| formula | system | theory | remark | C_Q(¹⁷O) [MHz] |
|---|---|---|---|---|
| reduced-density amorphous InGaZnO4 (ρ = 4.75 g cm⁻³) | O atom (bonded to 1 Ga and 3 Zn; to 1 Ga and 2 Zn without the defect; 2.44 Å from the defect) at an O vacancy holding one H (charge +1; as H on metal; the missing O was bonded to 2 Ga and 1 Zn; nearest metals Zn at 2.0 Å, Ga at 2.5 Å, Ga at 3.3 Å, In at 3.6 Å and In at 3.7 Å) | LAK on r2SCAN geometries | such values missed their lab check; a learned potential made the glass; includes a lasting rearrangement of the glass | 2.99 |